Computed values

ordered Mg₀.₅Zn₀.₅O (No. 31), +0.8% equibiaxial strain in (001); HSE06@PBE; calculated Eg 3.52 eV [lab value: Mg0.5Zn0.5O (alloy): band gap = 4.5 eV (film, metastable solid solution)]
Pb₂HfTiO₆ (No. 99), +1.6% equibiaxial strain in (001); PBE; ε⊥ (normal to the (001) plane) -2.754 %